{"formula": "C₈H₄N₂S₂", "sg": "P2₁/c, monoclinic", "xc": "r2SCAN+D4", "hole mass (harmonic mean over directions) [m_e]": 2.624}